Computed values

transition-state theory on HSE06-D3(BJ) on r2SCAN+rVV10 geometries run on individual Kr atom on an unsupported graphene layer without defects (remark: not checked against measurements; bonds of the sheet break open; rough, by a factor of ten or more; no tunnelling) finished: decadic logarithm of the sheet penetration rate (s⁻¹ per opening, from free gas at 1 bar, 25 °C) = -336.0, decadic logarithm of the sheet penetration rate (s⁻¹ per opening, from free gas at 1 bar, 400 °C) = -145.8
transition-state theory on r2SCAN+rVV10 run on single Ar atom on a freestanding h-BN monolayer with one B vacancy (remark: not checked against measurements; rough, by a factor of ten or more; no tunnelling) finished: decadic logarithm of the sheet penetration rate (s⁻¹ per opening, from free gas at 1 bar, 25 °C) = -85.4, log10 of the permeation rate prefactor (s⁻¹ per pore, from the gas phase at 1 bar, 25 °C) = 5.3, decadic logarithm of the sheet penetration rate (s⁻¹ per opening, from free gas at 1 bar, 400 °C) = -34.6, log10 of the permeation rate prefactor (s⁻¹ per pore, from the gas phase at 1 bar, 400 °C) = 5.6
transition-state theory on r2SCAN+rVV10 run on pristine free-standing h-BN monolayer with one S atom on its surface (remark: not checked against measurements; bonds of the sheet break open; the atom probably desorbs more easily than it passes; rough, by a factor of ten or more; no tunnelling) finished: log10 of the jump frequency in s⁻¹ from the landing site over the through-membrane barrier at 25 °C = -99.9, log10 of the prefactor for crossing the barrier through the sheet in s⁻¹ (from where it lands, 25 °C) = 11.8, log10 of the jump frequency in s⁻¹ from the landing site over the through-membrane barrier at 400 °C = -37.6, log10 of the prefactor for crossing the barrier through the sheet in s⁻¹ (from where it lands, 400 °C) = 11.9
transition-state theory on r2SCAN+rVV10 run on one H2O molecule on a substrate-free single-layer h-BN nanosheet with a triangular N-centered tetravacancy lined by 6 O atoms in place of the original rim atoms (remark: not checked against measurements; rough, by a factor of ten or more; no tunnelling) finished: decadic logarithm of the sheet penetration rate (s⁻¹ per opening, from free gas at 1 bar, 25 °C) = -2.8, log10 of the permeation rate prefactor (s⁻¹ per pore, from the gas phase at 1 bar, 25 °C) = 2.8, decadic logarithm of the sheet penetration rate (s⁻¹ per opening, from free gas at 1 bar, 400 °C) = 1.4, log10 of the permeation rate prefactor (s⁻¹ per pore, from the gas phase at 1 bar, 400 °C) = 3.8
transition-state theory on RPBE-D3(0) on r2SCAN+rVV10 geometries run on one F atom on free-standing monolayer h-BN with a single B vacancy (remark: not checked against measurements; only between two bound sites, not for getting free; leaving the opening costs more; rough, by a factor of ten or more; no tunnelling) finished: log10 of the jump frequency in s⁻¹ from the landing site over the through-membrane barrier at 25 °C = -5.6, log10 of the jump frequency in s⁻¹ from the landing site over the through-membrane barrier at 400 °C = 4.5
transition-state theory on RPBE-D3(0) on r2SCAN+rVV10 geometries run on one H2O molecule on free-standing graphene with a divacancy whose 4 rim atoms are replaced by O (remark: not checked against measurements; rough, by a factor of ten or more; no tunnelling) finished: decadic logarithm of the sheet penetration rate (s⁻¹ per opening, from free gas at 1 bar, 25 °C) = -67.3, decadic logarithm of the sheet penetration rate (s⁻¹ per opening, from free gas at 1 bar, 400 °C) = -27.0
transition-state theory on r2SCAN+rVV10 run on defect-free freestanding 1H-WSe2 monolayer with one Ne atom on it (remark: not checked against measurements; rough, by a factor of ten or more; no tunnelling) finished: decadic logarithm of the sheet penetration rate (s⁻¹ per opening, from free gas at 1 bar, 25 °C) = -122.7, log10 of the permeation rate prefactor (s⁻¹ per pore, from the gas phase at 1 bar, 25 °C) = 5.5, decadic logarithm of the sheet penetration rate (s⁻¹ per opening, from free gas at 1 bar, 400 °C) = -51.0, log10 of the permeation rate prefactor (s⁻¹ per pore, from the gas phase at 1 bar, 400 °C) = 5.8
transition-state theory on RPBE-D3(0) on r2SCAN+rVV10 geometries run on isolated bromine atom on freestanding graphene with a one-ring, six-atom nanopore whose 6 rim carbons are replaced by oxygen (remark: not checked against measurements; the atom probably desorbs more easily than it passes; rough, by a factor of ten or more; no tunnelling) finished: log10 of the jump frequency in s⁻¹ from the landing site over the through-membrane barrier at 25 °C = -15.1, log10 of the jump frequency in s⁻¹ from the landing site over the through-membrane barrier at 400 °C = -0.2
transition-state theory on HSE06-D3(BJ) on r2SCAN+rVV10 geometries run on single sulfur atom on a perfect, unsupported hexagonal SiO2 double layer (remark: not checked against measurements; the atom probably desorbs more easily than it passes; rough, by a factor of ten or more; no tunnelling) finished: log10 of the jump frequency in s⁻¹ from the landing site over the through-membrane barrier at 25 °C = -1.8, log10 of the jump frequency in s⁻¹ from the landing site over the through-membrane barrier at 400 °C = 5.3
transition-state theory on HSE06-D3(BJ) on r2SCAN+rVV10 geometries run on single He atom on a freestanding 1H-MoS2 monolayer with one S vacancy in the top surface (remark: not checked against measurements; rough, by a factor of ten or more; no tunnelling) finished: decadic logarithm of the sheet penetration rate (s⁻¹ per opening, from free gas at 1 bar, 25 °C) = -81.2, decadic logarithm of the sheet penetration rate (s⁻¹ per opening, from free gas at 1 bar, 400 °C) = -32.3
transition-state theory on rev-vdW-DF2 on r2SCAN+rVV10 geometries run on lone H2O molecule on a substrate-free, pristine SiO2 sheet with the hexagonal bilayer structure (remark: not checked against measurements; rough, by a factor of ten or more; no tunnelling) finished: decadic logarithm of the sheet penetration rate (s⁻¹ per opening, from free gas at 1 bar, 25 °C) = -0.2, decadic logarithm of the sheet penetration rate (s⁻¹ per opening, from free gas at 1 bar, 400 °C) = 2.6
transition-state theory on r2SCAN+rVV10 run on one H2O molecule on free-standing pristine monolayer InSe (remark: not checked against measurements; bonds of the sheet break open; rough, by a factor of ten or more; no tunnelling) finished: decadic logarithm of the sheet penetration rate (s⁻¹ per opening, from free gas at 1 bar, 25 °C) = -23.7, log10 of the permeation rate prefactor (s⁻¹ per pore, from the gas phase at 1 bar, 25 °C) = 4.1, decadic logarithm of the sheet penetration rate (s⁻¹ per opening, from free gas at 1 bar, 400 °C) = -8.0, log10 of the permeation rate prefactor (s⁻¹ per pore, from the gas phase at 1 bar, 400 °C) = 4.3
transition-state theory on RPBE-D3(0) on r2SCAN+rVV10 geometries run on one He atom on free-standing graphene with a divacancy (remark: not checked against measurements; rough, by a factor of ten or more; no tunnelling) finished: decadic logarithm of the sheet penetration rate (s⁻¹ per opening, from free gas at 1 bar, 25 °C) = -49.4, decadic logarithm of the sheet penetration rate (s⁻¹ per opening, from free gas at 1 bar, 400 °C) = -18.2
transition-state theory on HSE06-D3(BJ) on r2SCAN+rVV10 geometries run on one O atom on free-standing pristine monolayer 1H-MoS2 (remark: not checked against measurements; bonds of the sheet break open; rough, by a factor of ten or more; no tunnelling) finished: log10 of the jump frequency in s⁻¹ from the landing site over the through-membrane barrier at 25 °C = -52.5, log10 of the jump frequency in s⁻¹ from the landing site over the through-membrane barrier at 400 °C = -16.3
transition-state theory on rev-vdW-DF2 on r2SCAN+rVV10 geometries run on one Ne atom on free-standing monolayer h-BN with a four-atom hole (one N and its three neighbours) whose 6 rim atoms each carry one H (remark: not checked against measurements; rough, by a factor of ten or more; no tunnelling) finished: decadic logarithm of the sheet penetration rate (s⁻¹ per opening, from free gas at 1 bar, 25 °C) = -3.6, decadic logarithm of the sheet penetration rate (s⁻¹ per opening, from free gas at 1 bar, 400 °C) = 2.0
transition-state theory on HSE06-D3(BJ) on r2SCAN+rVV10 geometries run on one He atom on free-standing monolayer 1H-WSe2 with two Se vacancies, one in each face and as close as they can be (remark: not checked against measurements; bonds of the sheet break open; rough, by a factor of ten or more; no tunnelling) finished: decadic logarithm of the sheet penetration rate (s⁻¹ per opening, from free gas at 1 bar, 25 °C) = -64.4, decadic logarithm of the sheet penetration rate (s⁻¹ per opening, from free gas at 1 bar, 400 °C) = -24.8